DFT results

compound & space group & functional & D(E$_{F}$) [per eV per atom] \\
\hline
CrMn2Co & Fm-3m & r2SCAN & 0.35 \\
Co2 Cu1 Rh1 Zr8 & #21 & r2SCAN & 1.02 \\
Ca2 Ga1 Ge3 Pd4 & #115 & r2SCAN & 0.47 \\
Sr2Mg5Ga3 & Cmc21 & r2SCAN & 0.41 \\
Ga1 Nb1 Ta2 & #123 & r2SCAN & 0.49 \\
C1 Co2 Mg1 Mn1 & #123 & r2SCAN & 0.40 \\
Ba1 Cu2 Se3 & #11 & r2SCAN & 0.25 \\
Ba2 Pt1 Rh1 & #160 & r²SCAN+rVV10 & 0.30 \\